We ran vdW-DF-cx on Pt6AgAu in P4/mmm (1 + 1 superlattice) and found that its heat of formation is 0.1 eV/atom.

We ran DFT-PBEsol on monoclinic TaMoIr4Co2 in #6 (1/1 SL) and found that its heat of formation is -0.4 eV/atom.